First-principles data

* thermal ALD of Rh on Rh(211) from Rh(CH2CHCH2)(CO)2, then N2H4, doses: 10 Pa for 2 s then 100 Pa for 10 s, with 5 s purges: a mean-field microkinetic model on optB88-vdW//rev-vdW-DF2 (worse than guessing on published processes) (remark: this model missed its lab check; every site acts as a step edge in the model; the precursor already loosens a ligand as it lands; the model has no sink for the precursor's carbon, so any that stays limits growth; no sign that the precursor is stable; the window has gaps) ALD window upper limit (scan range 50–400 °C) 325 °C